{"compound": "In4GaAl3P8", "space_group": "P1, no. 1", "system": "silicon dopant on a phosphorus site", "method": "the study of a defect (r²SCAN+rVV10, against HSE06's band edges)", "defect's formation energy in mid-gap, under the growth that favours it [eV]": 1.01}
{"compound": "AgInGeSe2S2", "space_group": "C2, no. 5", "system": "gallium dopant on a germanium site", "method": "the study of a defect (r²SCAN, against HSE06's band edges, with one trapped carrier's self-interaction removed)", "defect's formation energy in mid-gap, under the growth that favours it [eV]": 0.49}
{"compound": "SnS", "space_group": "P213, no. 198", "system": "interstitial hydrogen atom", "method": "the study of a defect (r²SCAN+rVV10, against HSE06's band edges)", "defect's formation energy in mid-gap, under the growth that favours it [eV]": 1.52}
{"compound": "Y12O12(CN2)4TeSe", "space_group": "P2/m", "system": "interstitial H", "method": "the study of a defect (r²SCAN, against HSE06's band edges)", "defect's formation energy in mid-gap, under the growth that favours it [eV]": 0.63}
{"compound": "diamond-cubic Ge", "system": "substitutional phosphorus", "method": "the study of a defect (r²SCAN, against HSE06's band edges)", "defect's formation energy in mid-gap, under the growth that favours it [eV]": 0.58}
{"compound": "SiO2", "space_group": "Ia-3, no. 206", "system": "interstitial sodium atom", "method": "the study of a defect (r²SCAN, against HSE06's band edges, with one trapped carrier's self-interaction removed)", "defect's formation energy in mid-gap, under the growth that favours it [eV]": 0.18, "mid-gap cost of interstitial Na from its element [eV]": -0.85}
{"compound": "K2Pb2Ti2O7", "space_group": "P-3, no. 147", "system": "barium dopant on a potassium site", "method": "the study of a defect (r²SCAN, against HSE06's band edges, with one trapped carrier's self-interaction removed)", "defect's formation energy in mid-gap, under the growth that favours it [eV]": -0.11}
{"compound": "CuAlSeS", "space_group": "I212121, no. 24", "system": "arsenic dopant on a selenium site", "method": "the study of a defect (r²SCAN, against HSE06's band edges)", "defect's formation energy in mid-gap, under the growth that favours it [eV]": 0.69}